Computed values

4H-SiC, Sc$_{\mathrm{Si}}$–Mg$_{\mathrm{Si}}$ pair, 4H polytype, charge +1, spin 2, on the hexagonal site of Si and the quasi-cubic site of Si, about Cs symmetry, nucleus: C with 3 Si at 1.86 to 1.88 Å and 1 Sc at 2.16 Å, with the most spin by DD-PBE0 on HSE06 geometries (remark: the ground state is unsure) -> isotropic ¹³C hyperfine coupling constant 13.1 MHz, ¹³C anisotropic hyperfine parameter b (A∥ = a + 2b) 12.9 MHz, net unpaired spin inside the atomic Voronoi polyhedron 0.539 electrons
cubic diamond (C), V$_{\mathrm{C}}$–Al$_{\mathrm{C}}$ pair, charge -2, spin 1/2, about C2h symmetry, nucleus: C with 3 C at 1.51 to 1.53 Å and 1 Al at 2.00 Å, 2.72 Å from the atom with the most spin, mean of 2 alike by DD-PBE0 on HSE06 geometries -> isotropic ¹³C hyperfine coupling constant -4.56 MHz, ¹³C anisotropic hyperfine parameter b (A∥ = a + 2b) -0.12 MHz, net unpaired spin inside the atomic Voronoi polyhedron 0.000 electrons